Calculations on CaRuO4 in I41/a with DFT (r2SCAN) (remark: without LO-TO splitting) yield a highest zone-center phonon frequency of 835 cm⁻¹. Calculations on NiAs-type TiSe ((11-20) in-plane biaxial strain of -1%) with DFT (LDA) (remark: without LO-TO splitting) yield a highest zone-center phonon frequency of 293 cm⁻¹.